{"compound": "BaZr3O6", "space_group": "P4/mmm", "system": "on the lattice of BaTi3O6", "method": "PBEsol", "nearest-neighbor distance averaged over all atoms [angstrom]": 2.078, "Zr-site bond distance averaged over the first neighbor shell [angstrom]": 2.278}
{"compound": "ZrSnSe4", "system": "sheet, +1.5% biaxial strain in its plane", "method": "PBE", "nearest-neighbor distance averaged over all atoms [angstrom]": 2.729, "thickness excluding van der Waals radii [angstrom]": 3.154, "shortest Se nearest-neighbour distance [angstrom]": 2.715, "longest Se–neighbour distance in the first coordination sphere [angstrom]": 2.827}
{"compound": "Pb2ZnSSe2", "space_group": "I-4m2", "system": "on the lattice of Cd2ZnSSe2", "method": "PBE", "nearest-neighbor distance averaged over all atoms [angstrom]": 2.502, "mean bond length between the Pb site and its 4 nearest neighbours [angstrom]": 2.709}
{"compound": "NbNi2Ga", "space_group": "P4/mmm", "method": "PBEsol", "nearest-neighbor distance averaged over all atoms [angstrom]": 2.516, "unit cell dimension a [angstrom]": 2.774, "length of lattice vector c [angstrom]": 6.642, "mean bond length between the Ga site and its 14 nearest neighbours [angstrom]": 2.672}
{"compound": "VSSe", "system": "sheet, on the lattice of MoSSe", "method": "PBEsol", "nearest-neighbor distance averaged over all atoms [angstrom]": 2.382, "thickness excluding van der Waals radii [angstrom]": 3.216, "mean bond length between the V site and its 6 nearest neighbours [angstrom]": 2.408}
{"compound": "δ-molybdenum mononitride", "space_group": "P6_3mc", "system": "+2.25% shear strain between [0001] and [1-100]", "method": "PBEsol", "nearest-neighbor distance averaged over all atoms [angstrom]": 2.122, "shortest Mo nearest-neighbour distance [angstrom]": 2.097, "longest Mo–neighbour distance in the first coordination sphere [angstrom]": 2.237}
{"compound": "lead fluoride", "space_group": "Fm-3m", "system": "+3% shear strain between [110] and [001]", "method": "PBE", "nearest-neighbor distance averaged over all atoms [angstrom]": 2.576, "shortest F nearest-neighbour distance [angstrom]": 2.576, "longest F–neighbour distance in the first coordination sphere [angstrom]": 2.623}
{"compound": "TlRbSn2I6", "space_group": "P4/mmm", "system": "on the lattice of CsRbSn2I6", "method": "PBE", "nearest-neighbor distance averaged over all atoms [angstrom]": 3.392, "mean bond length between the Tl site and its 12 nearest neighbours [angstrom]": 4.390}